Simulation summary

We ran PBEsol on the band of the bend of CH bonded to two C and Ru (mixed with the C-C stretch of CH bonded to two C and Ru; the highest in wavenumber of 5 such; 2 modes per cell) at the reacting site before the step O-Ru(C5H5)* + H2O + H2O → O-Ru(OH)* + CpH + H2O (earlier: RuCp2 binds at O-H and loses Cp as CpH) on SiO<sub>2</sub>(101) (α-cristobalite, 4.9 single silanols/nm²) (in-plane cell area of 1.6 nm²) (remark: such values missed their lab check in r2SCAN+rVV10) and found that its intensity-weighted average harmonic wavenumber is 1378 cm⁻¹.
We ran PBEsol at r2SCAN's lattice on lithium replacing gallium (Li<sub>Ga</sub>) in alpha-GaN (charge -2, C3v symmetry, local vibrational mode: the highest of 7, mostly of atoms other than the defect's Li, 2-fold degenerate) (remark: may lie within the host's longitudinal optical band) and found that its mode frequency (harmonic) is 734 cm⁻¹.
We ran PBEsol on the band of the bend of OH bonded to two Zn (the lower in wavenumber of 2 such; one mode per cell) at the reacting site before the step O-H* + O-AlCl2* → (O)2AlCl* + HCl (earlier: AlCl3 monomer binds at O-H and loses Cl as HCl) on a-InGaZnO<sub>4</sub> (6.9 OH/nm²) (in-plane cell area of 1.2 nm²) (remark: such values missed their lab check in r2SCAN+rVV10; one small patch, and a learned potential made the glass; other bonds also changed, which the equation doesn't show) and found that its harmonic normal-mode frequency is 743 cm⁻¹.
We ran r2SCAN+rVV10 on the band of the skeletal bend at C bonded to O and W (mixed with the skeletal bend at W bonded to five C and four Ru; the higher in wavenumber of 2 such; 5 modes per cell) at the reacting site after the step W(CO)6 → W(CO)5* + CO* on bare Ru(0001) (1.0 nm² cell) (remark: such values missed their lab check in r2SCAN+rVV10; the product may have lower forms) and found that its intensity-weighted average harmonic wavenumber is 513 cm⁻¹.